triclinic C8H8N2O4S2 (P-1) by r2SCAN+rVV10 → CB effective mass me* at 20° from the a* direction 5.5 m₀, conduction-band effective mass at 20° to the b direction 9.2 m₀
orthorhombic SrCu2GeSe4 (Pmn21) by r2SCAN+rVV10 → electron effective mass me* along the c direction 0.15 m₀, electron effective mass along the a axis 0.19 m₀, electron effective mass along the b axis 0.19 m₀